DFT results

According to PBEsol on HSE06 geometries, the Ag_Ge defect in diamond-cubic Ge in #227 (at the measured lattice, charge -2, spin 1/2, about Cs symmetry, nucleus: Ge with 3 Ge at 2.43 to 2.45 Å and 1 Ag at 2.48 Å, with the most spin) (remark: probably depends on the cell's size; sensitive to the k-mesh; the isotropic part lacks core polarization) has an isotropic ⁷³Ge hyperfine coupling a of -60.9 MHz and an axial ⁷³Ge hyperfine coupling b (A∥ = a + 2b) of -8.24 MHz.